BaAl2S4 (I422) was studied in PET-OMat-S (machine-learned potential), where its G_VRH equals 17.85 GPa, its Young's modulus (Voigt–Reuss–Hill average) equals 45.10 GPa, its elastic modulus C11 equals 49.97 GPa, its elastic modulus C12 equals 18.43 GPa, its elastic modulus C13 equals 15.59 GPa and its elastic modulus C33 equals 96.04 GPa.

Hf2SnSe4Te2 (P3m1) was studied in rev-vdW-DF2 (remark: without LO-TO splitting), where its highest optical phonon frequency at Γ equals 216 cm-1.